Computed values

formula; symmetry; system; method; remark; top optical phonon [cm-1]
Pt3Si2Zr; P6/mmm; constrained to the ZrCo3Si2 lattice; HISS; without LO-TO splitting; 718